{"formula": "acetic acid adsorbed on bare anatase TiO2(001)", "case": "coverage 0.78 per nm², reacted: split into C2H3O2 (on Ti) and H (on O), 1 O-H bond opened", "xc": "HSE06-D3//r2SCAN+rVV10", "remark": "the real surface's reconstruction is left out; the surface is metastable, as it has a lower form; other products may be lower", "reactive adsorption energy from the gas (negative if exothermic) [eV]": -2.95}
{"formula": "NF3/aminated m-HfO2(001) (3.8 μ-NH2 and 3.8 μ-OH per nm²)", "case": "coverage 0.95 per nm², reacted: split into NF2 (on N) and F (on Hf), 1 F-N bond opened", "xc": "r2SCAN+rVV10", "remark": "not checked against measurements; the surface is metastable, as it has a lower form; other products may be lower", "reactive adsorption energy from the gas (negative if exothermic) [eV]": -2.80}
{"formula": "Cl2 adsorbed on the clean Ni(111) surface", "case": "coverage 1.20 per nm², reacted: split into 2 × Cl (on Ni), 1 Cl-Cl bond opened", "xc": "vdW-DF2", "remark": "the same calculation in r2SCAN+rVV10 missed its lab check", "reactive adsorption energy from the gas (negative if exothermic) [eV]": -3.83}
{"formula": "BCl3 adsorbed on bare monoclinic ZrO2(001)", "case": "coverage 0.93 per nm², reacted: split into BCl2 (on O and Zr) and Cl (on Zr), 1 B-Cl bond opened", "xc": "rev-vdW-DF2//r2SCAN+rVV10", "remark": "not checked against measurements; the surface is metastable, as it has a lower form; other products may be lower", "reactive adsorption energy from the gas (negative if exothermic) [eV]": -3.99}
{"formula": "ZrCp(NMe2)3 adsorbed on Ge(100)-(2×1), with one OH and one H on each dimer, and every OH on the same side of the row", "case": "coverage 0.78 per nm², reacted: ZrC11H25N3O (with H2O from the surface, on Ge)", "xc": "RPBE-D3//r2SCAN+rVV10", "remark": "not checked against measurements; other products may be lower", "reactive adsorption energy from the gas (negative if exothermic) [eV]": -1.96}